At the HSE06 level, a (110)-oriented MgTiIrGa surface in F$\bar{4}$3m (19.7 Å thick layer) shows a work function of 4.15 eV. At the HSE06 level, a slab model of the (100) surface of ZrMo$_4$ (approx. thickness: 7 Å, orientation: {210} (parent cubic basis), substitution: Cr for outermost Mo) shows a work function of 4.45 eV. At the HSE06 level, a (110)-oriented HfZrAg surface in I4mm (6.8 Å thick layer) shows a work function of 3.72 eV. At the r2SCAN+SOC level, a (100)-oriented IrPt surface in P4/nmm (8.2 Å thick layer) shows a work function of 5.17 eV. At the HSEsol level, a (11$\bar{2}$0)-oriented PdNi$_3$GeSi surface in P3m1 (7.9 Å thick layer) shows a work function of 5.11 eV. At the HSE03 level, a slab model of the (11$\bar{2}$0) surface of PdNi (about 8 Å thick, with iron in place of the outermost palladium) shows a work function of 3.83 eV. According to optB88-vdW, a (11$\bar{2}$0)-oriented La$_2$RuSi surface in R3m (4.2 Å thick layer) has a work function of 3.45 eV. According to HISS, a (100)-oriented CuZn$_2$Al surface in Pmmn (4.3 Å thick layer) (remark: doubtful) has a work function of 4.45 eV. At the r2SCAN level, a (110)-oriented Pt$_2$PdCu$_3$ surface in P4/mmm (3.9 Å thick layer) shows a work function of 5.20 eV. At the HISS level, a (11$\bar{2}$0)-oriented Mg$_2$Sc$_2$Pt$_3$ surface in R$\bar{3}$m (9.1 Å thick layer) shows a work function of 3.80 eV. According to optB86b-vdW, the (110) surface of AgCuSn in F-43m (8.6 Å film) (remark: doubtful) has a work function of 4.54 eV. At the AM05 level, a (11$\bar{2}$0)-oriented AgCu$_3$ surface in R$\bar{3}$m (5.3 Å thick layer) shows a work function of 4.13 eV. At the HSEsol level, a (001)-oriented ordered Si$_{0.5}$Sn$_{0.5}$ surface in I2$_1$3 (slab thickness 14.3 Å, H-passivated) shows a work function of 4.38 eV. According to PBEsol, a (11$\bar{2}$0)-oriented ordered Ta$_{0.5}$Nb$_{0.5}$N surface in P$\bar{6}$m2 (4.4 Å thick layer) has a work function of 4.07 eV. At the PBEsol+SOC level, a (100)-oriented CaFeNiSi$_2$ surface in I$\bar{4}$m2 (5.8 Å thick layer) shows a work function of 3.97 eV. According to PBEsol, the (001) surface of Fe4Pd4Ni in I4/mmm (5.4 Å film) has a work function of 4.68 eV. At the HSE03 level, a (110)-oriented La$_4$Ag$_3$Cu surface in P4/mmm (10.5 Å thick layer) shows a work function of 2.85 eV. At the PBEsol level, the (110) surface of V3Ni2 in I4/mmm (3.5 Å film) shows a work function of 4.28 eV. According to HSE06, a (10$\bar{1}$0)-oriented Sc$_3$RuCo$_2$Sn$_3$ surface in P$\bar{6}$2m (12.8 Å thick layer) (remark: doubtful) has a work function of 4.12 eV. According to r2SCAN, a (110)-oriented Ti$_3$CoPd$_2$ surface in P4/mmm (7.9 Å thick layer) (remark: doubtful) has a work function of 4.00 eV. According to PBEsol, a (100)-oriented VHfTaC$_3$ surface in I4mm (4.7 Å thick layer) has a work function of 4.06 eV. According to rev-vdW-DF2, a 2D sheet of HfCrS$_2$Te$_2$ in P2/m (thickness 1 layer) has a work function of 5.42 eV. According to r2SCAN, a slab model of the (110) surface of V$_2$MoPd (about 11 Å thick, with nickel in place of the outermost palladium) has a work function of 4.54 eV. At the WC level, the (10-10) surface of Sc3Pd2Al3Si in P-62m (18.4 Å film) shows a work function of 3.10 eV. According to PBEsol, a (11$\bar{2}$0)-oriented DyCd$_2$ surface in P6/mmm (9.9 Å thick layer) has a work function of 3.88 eV. At the r2SCAN level, the (11-20) surface of CaLaPd4Ge2 in P-6m2 (8.7 Å film) shows a work function of 3.90 eV. According to TM, a (110)-oriented PdNiIn$_2$ surface in Fm$\bar{3}$m (9.0 Å thick layer) has a work function of 4.52 eV. At the r2SCAN level, a (10$\bar{1}$0)-oriented V$_6$Au surface in R$\bar{3}$ (9.7 Å thick layer) shows a work function of 4.30 eV. According to BEEF-vdW, the (110) surface of Ir3CuAl4 in P4/mmm (10.5 Å film) has a work function of 5.14 eV. According to HSE06, a slab model of the (11$\bar{2}$0) surface of Y$_4$C$_2$Te (approximately 7 Å thick, indexed in the ordered unit cell, with S on the outermost Te sites) (remark: doubtful) has a work function of 2.61 eV. At the r2SCAN+SOC level, a (001)-oriented NbGe surface in P2$_1$3 (10.2 Å thick layer) shows a work function of 4.08 eV. According to PBEsol, a (10$\bar{1}$0)-oriented Mo$_2$GaC MAX phase surface (13.1 Å thick layer) has a work function of 4.19 eV.